Computed values

crystal	space group	functional	net magnetic moment [μB/atom]
HfPtTeSe6	P3m1	r²SCAN	0.00
NaLiCuOF2	P-1	r²SCAN	0.00